Simulation summary

Calculations on C26H22Cl2IrN6 (P-1) with r2SCAN+rVV10 yield a binding energy per atom relative to free atoms (SOC included) of 5.10 eV per atom.